First-principles data

Calculations on a single Ag atom adsorbed on Pt(111) at a biaxial strain of −3% with r2SCAN+rVV10 (remark: the program warned about an electronic state) yield a nearest-neighbor Pt distance at the lowest-energy site of 2.71 Å, an adatom z coordinate at its ground-state site, with the clean surface's topmost atom at z = 0 of 2.19 Å, a Bader charge at the most stable site of 0.36 e, an absolute value of the Hirshfeld-projected spin moment on the adatom, most stable site of 0.00 μB and a hcp−fcc hollow-site energy difference of 0.026 eV.